According to LDA, 3R-AgGaO<sub>2</sub> (uniaxial strain ε = +0.8% along [0001]) has an energy difference ΔE with respect to the unstrained lattice of 0.929 meV per atom and a σ<sub>uniaxial</sub> (tensile > 0) of 3.423 GPa.